Calculated properties

Q: What does DSH give for rhombohedral NaCa2AgBr6 (sodium calcium silver bromide) (space group #146)?
A: The calculated bandgap energy is 6.32 eV.

Q: What does r2SCAN give for monoclinic Mn10PbSi (manganese lead silicide) (space group #12)?
A: The volume per atom is 15.4 Å³/atom.

Task: estimate the r2SCAN result for NiAs-type TiAs (space group #194).
Answer: density of states within about 0.2 eV of the Fermi energy 0.755 states/eV per atom, average Fermi velocity 3.153 10⁵ m/s, polarization-averaged intraband plasma energy 3.477 eV, intraband plasma frequency ωp (E ∥ ab) 2.948 eV, unscreened plasma frequency along c 4.347 eV and directionally averaged resistivity–mean free path product 13.56 10⁻¹⁶ Ω m²

Q: What does r2SCAN give for ScSi2TaO8 (space group I-4m2)?
A: The conduction-band effective mass is 1.88 m0.

Task: estimate the AM05 result for trigonal Hg3MgSe3Te (space group #156) (remark: without LO-TO splitting).
Answer: highest optical phonon frequency at Γ 276 1/cm

Task: estimate the r2SCAN-L result for monoclinic Cs2KTlF4 (cesium potassium thallium fluoride) (space group #8).
Answer: formation enthalpy -2.52 eV/atom

Task: estimate the HISS result for YPd5Si (space group P4/mmm).
Answer: calculated bandgap energy 0.00 eV

Q: What does AM05 give for AgAlGeO4 (space group I-4)?
A: The conduction-band effective mass is 0.39 m0.